DFT results

* Cs2NaScCl6 double perovskite in Fm-3m, +1% (001) biaxial strain: HSE06 hybrid DFT (remark: doubtful) harmonic average of the effective mass of holes over crystal directions 1.836 m_0
* K2CaBr4 in I4/mmm, at the lattice parameters of Rb2CaBr4: LAK harmonic average of the effective mass of holes over crystal directions 2.013 m_0